DFT (PBE) gives Y2TiAlN4 (P-42m) (remark: doubtful: it includes the strain energy of another functional's geometry) an energy of mixing from Y3AlN4 and Ti3AlN4 in the P-43m structure of 40.46 meV/atom.